First-principles data

| crystal | system | method | remark | core-level Al 2p binding energy (from the Fermi level, calibrated to one measured line) [eV] |
|---|---|---|---|---|
| amorphous HfO2 sandwiched between Ti3AlC(001) electrodes | Al atom (bonded to 7 Ti at 2.73 to 2.89 Å and 2 Hf at 2.76 to 3.02 Å; in the electrode's outer plane) in a stack | LAK ΔSCF on r2SCAN geometries | atoms' shifts narrowly missed their lab check; one small model of the interface; the stack's own moments are left out | 71.64 |